First-principles data

Calculations on the displacement of H2O from [Fe(H2O)6]³⁺ by C6H15NO3 to form [Fe(C6H15NO3)(H2O)5]³⁺ in aqueous solution (ligand, in any protonation state: triethanolamine) with PBE0-D3(BJ)/SMD//B3LYP-D4 with no outer waters (remark: the same calculation in ωB97M-V/SMD missed its lab check; the method's mean absolute error on like measurements is 10.0 log units) yield a log10 of the association constant at 25 °C of 21.3. Calculations on interstitial O near the interface of amorphous HfO2 on amorphous InGaZn4O7 (0.1 Å into the amorphous InGaZn4O7 from interface 2, bonded to 2 O at charge +2, bonded to 1 Ga + 1 Hf + 1 Zn at charge -2, Fermi level at the VBM of amorphous InGaZn4O7, against O2 molecules) with HSE06 (remark: one site in one model; not converged with the cell's size; not checked against measurements) yield a defect formation energy E_f for q = -2 of 4.26 eV. Calculations on a random atom in amorphous InGaZnO_x (In/Ga/Zn molar ratio 1/1/2) (defect-free) with LAK ΔSCF on r2SCAN geometries (remark: not checked against measurements; a learned potential made the glass) yield a mean core-level binding-energy shift ΔE_B of O 1s (3 sites bonded to 1 In and 2 Zn, zero at the O average of the defect-free film) of -0.64 eV, a mean core-level binding-energy shift ΔE_B of O 1s (9 sites bonded to 1 In and 3 Zn, zero at the O average of the defect-free film) of -0.10 eV, a site-averaged Zn 2p CLS (16 sites, site BE minus mean Zn BE in the defect-free film) of -0.04 eV, a lowest Zn 2p core-level shift among 16 sites, relative to the mean Zn 2p binding energy of the defect-free film of -0.54 eV and a Zn 2p chemical shift with respect to the average Zn 2p binding energy in the defect-free film, highest of 16 sites of 0.44 eV. With LAK ΔSCF on r2SCAN geometries, we obtain for the metal atom (of those within 4 Å) whose 1s level changes most at interstitial H (charge +1) in InGaZnO4 in the amorphous phase (remark: not checked against measurements; a learned potential made the glass; without the cell's charged background, about 0.2 eV higher per unit of positive charge; some sites aren't minima in HSE06; some sites include a lasting rearrangement of the glass) a mean shift in Zn 2p core-electron binding energy (ΔCEBE) across 27 sites where the atom is zinc, measured from that element's average in the defect-free film of 0.14 eV, a lowest shift in Zn 2p core-electron binding energy (ΔCEBE) among 27 zinc sites, measured from the zinc mean in the defect-free film of -0.45 eV, an E_b(Zn 2p, highest of 27 Zn sites) − E_b(Zn 2p, defect-free film mean) of 0.70 eV and a site-averaged Zn 2p CLS in 5-fold oxygen coordination (9 sites, site BE minus mean Zn BE in the defect-free film) of 0.09 eV. With PBE0-D3(BJ)/SMD//B3LYP-D4, we obtain for the cleavage of the In–O bond by H3PO4 in water for the InF2(H2O)-OIn(OH)2(H2O) cluster model of In2O3 (3 further explicit waters, etchant at 1 mol/L, a path on which the metal first binds the new group) (remark: this method missed its lab check; includes the metal's uptake of water; the metal may hold too few waters; forms with a further bridge, which can be much lower, were left out) a G(reactant complex) − G(separated reactants) at 25 °C of -94.6 kJ/mol, a ΔG_TS1 relative to the sum of the isolated reactants (In–O bond making, T = 25 °C) of -77.8 kJ/mol, a ΔG(INT) relative to isolated reactants (bond unbroken, new metal-bound group other than H₂O, T = 25 °C) of -104.0 kJ/mol, a Gibbs energy of the In–O cleavage/H-transfer transition state TS2 at 25 °C relative to the reactants at infinite separation of -75.9 kJ/mol and a product-complex free energy at 25 °C, referenced to the free reactants of -87.2 kJ/mol. With harmonic transition-state theory on RPBE//rev-vdW-DF2, we obtain for the reaction AlH2(N(CH3)2)* → AlH(N(CH3)2)* + H* on Al/Cu-terminated θ-CuAl2(101) a log10 k_fwd (s⁻¹) at 200 °C of 9.9, a log10 k_fwd (s⁻¹) at 300 °C of 10.5, a log10 k_fwd (s⁻¹) at 400 °C of 10.9, a log10 k_b (s⁻¹ per site, unit coverages) at 300 °C of 9.8 and a log10 of the reaction probability per incident gas molecule at 300 °C of 0.0. With rev-vdW-DF2, we obtain for SnSSe stacked AbC AcB on a SnS2 layer, its Se side down and S side up (Se-Sn-S) (sites lettered from the bottom, anions in capitals, strained to a common lattice) (remark: not checked against measurements) a potential step (top vacuum minus bottom vacuum) of -203.7 mV, an interlayer shear mode frequency in the rigid-layer approximation of 20.2 1/cm and an interlayer breathing frequency ω_LB in the rigid-layer model of 30.3 1/cm. With RPBE ΔSCF on r2SCAN+rVV10 geometries, we obtain for a C atom (bonded to 3 C and N; C-C 1.52 to 1.53 Å, C-N 1.53 Å) of intact adsorbed SiH2(NHtBu)2 on NiSi(010) (clean surface, Pnma indexing, b = shortest axis) (coverage 0.44 per nm²) (remark: not checked against measurements; the thin slab distorts; the surface is metastable, as it has a lower form) a core-level C 1s binding-energy shift (relative to C bonded to N and 3 C in gaseous SiH2(NHtBu)2, after adding the adsorbate-free surface's work function) of -0.19 eV. With r2SCAN, we obtain for polar orthorhombic (Pca21) ZrO2 ((011) film at +1% biaxial strain, uniform polarization reversal with oxygen crossing the cation planes, through Pbcm) (remark: the same calculation in r2SCAN+rVV10 missed its lab check; real films switch at far lower fields) a forward-switching intrinsic E_c, from the steepest gradient of the energy–polarization path of 14.4 MV/cm and an intrinsic E_c from the steepest slope of the path (backward) of 14.4 MV/cm. Calculations on the etch step (*O)2SiF2 + F(g) → (*O)SiF3 + *O• (F• breaking the Si-O back bond, from the Si side) on amorphous SiO2 surface with an F coverage of 4.1 nm⁻² (at a site where one Si atom starts bonded to F at 1.56, F at 1.58, O at 1.60, O at 1.61 Å, 1.45 nm² cell) with transition-state theory on r2SCAN+rVV10 (remark: this method missed its lab check on barriers; one patch of a glass that a learned potential made; one site of one small amorphous model; semilocal DFT tends to lower or remove radicals' barriers; the surface is metastable, as it has a lower form) yield a log10 of the rate coefficient in s⁻¹ for crossing the activation barrier from the adsorbed state, 25 °C of 10.8, a log10 of the rate coefficient in s⁻¹ for crossing the activation barrier from the adsorbed state, 250 °C of 11.3 and a log10 of the rate coefficient in s⁻¹ for crossing the activation barrier from the adsorbed state, 600 °C of 11.6. With binary-encounter-Bethe (BEB) theory on G0W0 levels//ωB97X-D3(BJ), we obtain for gaseous SF6 (name: sulfur hexafluoride) (remark: not checked against measurements) an electron energy at the peak of the ionisation cross section of 123 eV. With r2SCAN with semicore states, we obtain for an O atom (bonded to 2 Ga and 1 Zn at 1.84 to 1.97 Å) in amorphous GaZnO_x (Ga/Zn = 2/1) (defect-free, quenched sample 8) (remark: such values missed their lab check; a learned potential made the glass) a ¹⁷O quadrupole coupling constant (C_Q) of 5.18 MHz. With r2SCAN+rVV10, we obtain for the reaction Si-H + HBr → Si-Br + H2 of one molecule with one Si-H bond in hydrogenated amorphous SiCN with 21 atomic percent hydrogen (simulated as Si46N32C26H28) (at one 1.49 Å bond picked for a low transition state, with the attacked Si bonded to 1 H and 3 C, and the leaving H to 1 Si, at the transition state) (remark: the glass is a bond-switching model) a Bader effective charge of the Si being attacked of 2.66 e, a Bader effective charge of the departing H atom of -0.29 e, a Bader charge q of the Br from the incoming molecule of -0.64 e and a Bader charge q(H) of the transferred atom of 0.16 e. Calculations on AlI3 adsorbed on Al-terminated γ-TiAl(110) precovered with 3.7 CH3CH(CH3)O per nm² (1.37 nm² cell) with optB88-vdW//rev-vdW-DF2 (remark: the same calculation in rev-vdW-DF2 missed its lab check on clean surfaces; the surface itself rearranges; the layer rearranges into a higher form than its reference, and a lower one may exist; it may split as it lands; the search may have missed a lower arrangement of the layer) yield an adsorption energy E_ads (negative = bound) of -0.90 eV. Calculations on the product complex of the gas-phase ligand exchange Hf(N(CH3)2)4 + Al(CH3)2Cl → Hf(N(CH3)2)3Cl + Al(N(CH3)2)(CH3)2 (singlet) with ωB97X-D3(BJ) yield a Hf–N separation for the bond that undergoes scission in the reaction of 2.31 Å, a Mayer bond order of the reaction's scissile Hf–N bond of 0.54, an Al–Cl separation for the bond that undergoes scission in the reaction of 4.86 Å, a Mayer bond order of the reaction's scissile Al–Cl bond of 0.00, a Hf-Cl internuclear distance for the bond formed in going from reactants to products of 2.45 Å and a Mayer bond index of the Hf-Cl bond that the reaction creates of 0.99. With PBEsol on HSE06 geometries, we obtain for the complex formed by an Al dopant on an Y site and an O self-interstitial in cubic Y2O3 (charge +1, spin 1/2, on the Y site with 6 O at a mean 2.28 Å, about C1 symmetry, nucleus: Al with 5 O at 1.82 to 2.09 Å, part of the defect, 3.03 Å from the atom with the most spin) (remark: this charge is never the stable one; the isotropic part lacks core polarization) a ²⁷Al Fermi contact coupling A_iso of -6.15 MHz and a ²⁷Al anisotropic hyperfine constant b (A∥ = a + 2b) of 0.33 MHz. With HSE06, we obtain for P on Ge's site next to a vacancy of Ge in diamond-cubic Ge (space group Fd-3m) (net spin 1 μB at charge 0 and 0 μB at charge -1) (remark: the spin is unsure; depends on the cell's size) a (0/−) defect level above the top of the valence band of 0.16 eV and a (0/−) defect level below the bottom of the conduction band of 0.63 eV. With BEEF-vdW on rescaled rev-vdW-DF2 geometries, we obtain for Hf in place of one Ti atom 4.2 Å below the TiN(100) surface (remark: the same calculation in rev-vdW-DF2 missed its lab check on pure metals) a substitutional energy of Hf at the Ti site (μ_Hf and μ_Ti from the pure solids) of 0.21 eV. Calculations on t-phase Hf0.5Zr0.5O2 (space group P42/nmc) with 9.38 cation% La and 9.38 cation% V (stress-free, one quasi-random Hf13Zr13La3V3O64 cell) with r2SCAN+rVV10 (remark: this method missed its lab check; the tetragonal cell is distorted, and is tetragonal only on average) yield a tr(ε^S)/3 (static, relative) of 34.7, a lowest principal low-frequency permittivity at constant strain, electronic plus ionic of 25.0, an intermediate principal clamped static permittivity ε^S of 35.3 and a largest eigenvalue of the static dielectric tensor at fixed strain of 43.9. Calculations on a Gd dopant on a Hf site in t-HfO2 with DD-RSH-CAM (remark: this method missed its lab check) yield a highest thermodynamically stable charge state of 1 e and a lowest stable defect charge state of -1 e. With HSE06, we obtain for an N vacancy near the interface of a Si3N4 layer on the polar faces of Al0.25Ga0.75N (1.4 Å into the amorphous Si3N4 from interface 2, the N face, (000-1), of Al0.25Ga0.75N against Si3N4, total charge +1, reaction: the N vacancy + H2 → 2 H on its cations) (remark: one path at one site in one model; the bonds that change differ from those named; the reactants have a lower arrangement; not checked against measurements) a barrier for the forward reaction of 0.80 eV and a reaction energy of -0.37 eV. Calculations on the reaction Hf(N(CH3)2)2CpN* → Hf(N(CH3)2)2(Cp)* + N* on Hf/N-terminated HfN(100) with r2SCAN+rVV10//rev-vdW-DF2 (remark: the same calculation in rev-vdW-DF2 missed its lab check; only an estimate, as no saddle converged) yield a reaction barrier measured from the adsorbed reactant of 2.41 eV. Calculations on polar o-HfO2 co-doped on the cation sublattice with Y (9.38%) and V (9.38%) (stress-free, one quasi-random Hf26Y3V3O64 cell) with r2SCAN+rVV10 yield an ECN of O of 3.0 and a d_mean(O), bond length of 2.077 Å. Calculations on gaseous TiCl2(OH)2 (name: dichlorodihydroxotitanium) with binary-encounter-Bethe (BEB) theory on G0W0 levels//ωB97X-D3(BJ) (remark: not checked against measurements) yield a 12 eV total electron ionisation (EI) cross-section of 0.109 Å², a 15 eV total electron ionisation (EI) cross-section of 1.82 Å², a 20 eV total electron ionisation (EI) cross-section of 5.08 Å², a 30 eV total electron ionisation (EI) cross-section of 9.53 Å², a 50 eV total electron ionisation (EI) cross-section of 13.3 Å² and a 70 eV total electron ionisation (EI) cross-section of 14.2 Å².